Within DFT (r2SCAN), an In atom (bonded to 4 O; to 5 O without the defect; 2.61 Å from the defect) at interstitial H (charge +1; as a hydroxyl; nearest metals Zn at 2.5 Å, In at 2.5 Å, In at 2.6 Å, Ga at 2.7 Å and In at 3.1 Å) in amorphous In-Ga-Zn oxide (In:Ga:Zn = 2:1:1) (remark: such values missed their lab check, which had only other elements; a learned potential made the glass) is found to have a ¹¹⁵In C_Q of 232 MHz and a quadrupolar asymmetry parameter η_Q of 0.72.